Simulation summary

DFT-r2SCAN gives cubic TiSnBa2O6 (#225) a unit-cell parameter a of 8.132 angstrom.

DFT-PBEsol predicts that FeSi-type SnRh(001) (7.7 Å thick layer) has a γ_surf of 1.21 J m-2.

DFT-PBEsol gives cubic Zn2CuY (#225) a density of electronic states g(E) within roughly 0.4 eV on either side of the Fermi level of 0.364 states/eV per atom and a maximum phonon frequency at Γ (simulation cell) of 222.8 1/cm.

MS2 predicts that orthorhombic ordered Ti2Ta0.5Nb0.5Ru3 (#38) (remark: doubtful) has a density of electronic states g(E) within roughly 0.4 eV on either side of the Fermi level of 0.515 states/eV per atom.

DFT-PBE gives orthorhombic aluminum orthotantalate (AlTaO4) (#36) a formation energy from the elements of -2.70 eV per atom.

DFT (LDA) predicts that the neutral point defect V_Cd (next to 3 S and 1 Te) in trigonal ordered CdS0.5Te0.5 (#156) (36 atoms/cell) has a mean outward displacement of first-shell atoms from the defect site of -0.082 angstrom and a maximum host-atom displacement of 0.372 angstrom.

HSE06@PBE gives a neutral O vacancy (site 1 of 4) in ZnSiO3 (Imm2) (30-atom cell) a theoretical largest gap near E_F of 3.312 eV and a theoretical gap between the highest occupied and lowest unoccupied levels of 3.312 eV.

PET-OMat-S (machine-learned potential) gives monoclinic AgMo(010) (#11) (12.3 Å thick layer) a γ_surf of 1.73 J m-2.

SevenNet-l3i5 (machine-learned potential) gives the neutral point defect V_O (site 5 of 6) in orthorhombic ZnMg5O6 (#38) (48-atom simulation cell, with respect to the elemental phases) a formation energy E_f of 5.59 eV.

DFT-r2SCAN gives a sheet of ordered Zr0.5Ti0.5Se2 an ionization potential (IP) of 5.55 eV.

PBE+D3(BJ) gives monoclinic ordered Sb2Se1.25S1.75 (#6) a mean nearest-neighbour (NN) separation for selenium of 2.709 angstrom and a mean nearest-neighbour (NN) separation for sulfur of 2.535 angstrom.

DFT-PBE predicts that the (001) surface of CoCu2 (I4/mmm) (22.0 Å film) has a density of electronic states g(E) within roughly 0.2 eV on either side of the Fermi level of 0.829 states/eV per atom, a near-E_F spin polarization of -61.20 % and a maximum site-projected spin moment of 1.608 Bohr magnetons.

DFT-PBEsol predicts that the point defect Y_Ti (site 3 of 3) in monoclinic ordered BeHf0.25Ti0.75Si (#10) (1 in every 6 substituted) has a unit-cell parameter a of 6.389 angstrom, a lattice parameter b of 3.695 angstrom, a unit-cell parameter c of 6.781 angstrom, an average bond length at the dopant site (12 nearest neighbors) of 2.762 angstrom and a relative variation of the volume per atom of 4.379 %.

DFT (LDA) gives the neutral point defect Ti_Ni in cubic Ti2Ni (#225) (24 atoms/cell) a density of electronic states g(E) within roughly 0.4 eV on either side of the Fermi level of 1.557 states/eV per atom.

DFT-PBEsol gives the (11-20) surface of In2GaAs2Sb (P3m1) (4.3 Å film) a γ_surf of 0.40 J m-2.

DFT-PBEsol predicts that the (100) surface of Zn3S2Se (Imm2) (3.8 Å film) has an electron affinity χ of 2.75 eV.

DFT-r2SCAN predicts that B20 nickel monosilicide(001) (11.2 Å thick layer) has an average nearest-neighbor distance of 2.307 angstrom, a film thickness t from the outermost nuclear positions of 9.857 angstrom and a shortest interatomic contact of 2.247 angstrom.

rVV10 predicts that hexagonal ordered W0.25Mo0.75Te2 (#187) has a unit-cell parameter a of 3.598 angstrom and a unit-cell parameter c of 28.46 angstrom.

DFT-PBE gives orthorhombic Cu3Ni2Co(110) (#47) (6.2 Å thick layer) a density of electronic states g(E) within roughly 0.2 eV on either side of the Fermi level of 0.960 states/eV per atom, a near-E_F spin polarization of -63.15 % and a maximum site-projected spin moment of 1.867 Bohr magnetons.

DFT-PBEsol gives orthorhombic ordered Hf0.5Ti0.5Si2 (#22) a volume per atom of 14.9 Å^3/atom.

DFT-PBEsol gives trigonal Ge6SiC(11-20) (#156) (7.6 Å thick layer) a γ_surf of 0.79 J m-2.

When SiO2 (phase not stated) is measured, the electron affinity is 0.9 eV. HSE06@PBE gives the (0001) surface of α-quartz SiO2 (P3221) (9.1 Å film) an electron affinity χ of 4.23 eV.

DFT-HSE06 gives orthorhombic ordered Hf0.5Ti0.5O2 (#18) a theoretical lowest direct bandgap of 4.373 eV.

PET-OMat-S+D3(BJ) (machine-learned potential) predicts that InBPSb (P3m1) has a Voigt–Reuss–Hill shear modulus of 41.39 GPa, a modulus of elasticity (Hill average) of 104.0 GPa, a C11 of 126.5 GPa, a C12 of 39.24 GPa, a C13 of 33.12 GPa and a C33 of 185.3 GPa.

DFT (LDA) predicts that the point defect Co_Ni (site 1 of 2) in monoclinic Ni2Ti2Li3O8 (#12) (1 in every 4 substituted) has a unit-cell parameter a of 9.832 angstrom, a lattice parameter b of 5.768 angstrom, a unit-cell parameter c of 5.780 angstrom, an average bond length at the dopant site (6 nearest neighbors) of 1.889 angstrom and a relative variation of the volume per atom of -0.490 %.

DFT-PBE predicts that orthorhombic ordered Ge0.5Si0.5O2(010) (#65) (9.2 Å thick layer) has an ionization potential (IP) of 7.68 eV.

PBE+D3 gives a sheet of monoclinic In3Se2S (#8) (number of layers: 1) a theoretical band gap of 1.67 eV.

GFN1-xTB (tight binding) gives triclinic InAlGa10P10As2 (#1) a compression modulus of 59 GPa.

DFT (LDA) gives L10 ZnNi(110) (#123) (3.8 Å thick layer) a WF of 4.15 eV.

r2SCAN+D3(BJ)-ATM predicts that a sheet of 2H-stannic sulfide (#164) (number of layers: 1) has a formation energy from the elements of -0.53 eV per atom.

DFT-r2SCAN predicts that alpha-tungsten monoboride (#141) has a density of electronic states g(E) within roughly 0.4 eV on either side of the Fermi level of 0.302 states/eV per atom.

DFT-PBE gives monoclinic ordered Sc0.5In0.5N (#12) (remark: doubtful) an effective mass of electrons of 0.45 m_e.